DFT results

| compound | symmetry | theory | remark | total (electronic + ionic) dielectric constant |
|---|---|---|---|---|
| LaOH | R3̄m | DFT (r2SCAN) | - | 15.5 |
| CuZnScSe3 | Cm | DFT-PBEsol | doubtful | 11.8 |